Calculated properties

HSE06 (VASP, on a learned potential's structure, mesh: 2) predicts that Si diffusion via the O–Si⁴⁺–O path around site 8 of a rough SiO2/Si(001) interface (∠Si–O–Si = 128° and 133°, strain ε = -0.3%) has a formation energy relative to the atom in crystalline Si of 5.05 eV.